First-principles data

Crystal & System & Method & Gain in potential energy (at 87.99 fs) [eV] & Gain in potential energy (at 104.06 fs) [eV] & Gain in potential energy (at 124.35 fs) [eV] & Gain in potential energy (at 146.35 fs) [eV] & Gain in potential energy (at 167.07 fs) [eV] & Gain in potential energy (at 191.78 fs) [eV] \\
\hline
fluorinated (001) surface of monoclinic HfO$_{2}$, 7.6 bridging F per nm², with 0.9 O per nm² subsequently replaced by 2 F each & recoil ejection of HfF from the surface, single trajectory, E$_{recoil}$ = 27.05 eV, HfF with its bridging ligands kicked collectively along the outward normal, 5 Hf–O + 1 Hf–F + 1 F–Hf bonds to the surface, Hf depth 2.23 Å below the top atom, cell area 1.06 nm², 0 K & r2SCAN molecular dynamics & 10.95 & 12.16 & 13.69 & 14.90 & 14.73 & 14.18 \\